Within HSE06, a Fe(Ga)-As(N) pair in wurtzite gallium mononitride (charge -1, spin 2, about C1 symmetry, nucleus: As with 3 Ga at 2.26 Å and 1 Fe at 2.31 Å, part of the defect, 2.31 Å from the atom with the most spin) is found to have an eQV_zz/h at the ⁷⁵As nucleus of -38.3 MHz, an EFG asymmetry parameter η of 0.04, a spin-up minus spin-down electron count in the atom's Voronoi cell of 0.053 electrons, a site-projected net spin of s character (PAW sphere) of 0.012 electrons, a local p-channel spin population (PAW-sphere projection) of 0.011 electrons and a N_d↑ − N_d↓ in the atom's PAW sphere of 0.004 electrons. Within HSE06-D3(BJ)//r2SCAN+rVV10, the reaction Li(SCH3)* → Li vacancy + Li(SCH3)(g) at a top Li atom (originally bonded to 5 F) on LiF (100) (lateral cell area of 1.18 nm²) (remark: not checked against measurements) is found to have an E_des of the etch product of 3.73 eV. A Ga atom (bonded to 4 O at 1.81 to 1.88 Å) (the 2nd highest in coupling of 3 such) in amorphous Ga-Zn-O with Ga:Zn = 5:1 (pristine, quenched model 5) was studied in r2SCAN with semicore states (remark: such values missed their lab check; a learned potential made the glass), where its ⁷¹Ga quadrupole coupling constant (C_Q) equals 18.3 MHz. Within PBEsol on r2SCAN geometries, Ni interstitial in a-MgSiO3 (for q = 0, averaged over cells with only the lowest-energy site of each counted) (remark: not checked against measurements; a learned potential made the glass; the glass settled further in some cells) is found to have a solution energy referenced to bulk Ni of 2.37 eV and an E_sol vs. isolated Ni atom of -3.09 eV. Within LAK on r2SCAN geometries, an O atom (bonded to 1 In and 2 Ga at 1.83 to 2.18 Å) (the higher in coupling of 2 such) in amorphous In-Ga oxide (In:Ga = 1:5) (defect-free, quenched sample 6) (remark: such values missed their lab check; a learned potential made the glass) is found to have a ¹⁷O NMR quadrupolar coupling parameter C_Q of 5.00 MHz. Mn in the Σ11 (113) symmetric grain boundary with a [1-10] tilt axis in bcc Mo (dopant on Mo site, 3.04 dopant atoms/nm²) was studied in r²SCAN (remark: the functionals differ on the solute's moment), where its moment on the Mn solute atom equals 2.33 Bohr magnetons. Within HSE06, Ti(Mg) in MgO (magnesium monoxide) (space group #225) (total magnetic moment 0 μB for q = +2 and 1 μB for q = +1) (remark: such energies were too low in their lab check) is found to have a vertical photoluminescence energy for electron capture at charge +2 of 2.16 eV, an optical ionization energy (vertical) for electron detrapping from charge +1 of 4.76 eV, a vertical PL energy, valence band hole captured by the defect at q = +1 of 1.78 eV and a vertical hole photoionization energy of the defect in charge state +2 of 4.38 eV. Within r²SCAN, Cd(V) in V2AlC (vanadium aluminium carbide) (space group #194) is found to have an atomic magnetic moment of cadmium of 0 Bohr magnetons, an Ω_rel of 9.1 Å³, a shortest cadmium-carbon distance of 2.35 Å, a shortest cadmium-aluminum distance of 2.61 Å and a shortest cadmium-vanadium distance of 2.91 Å.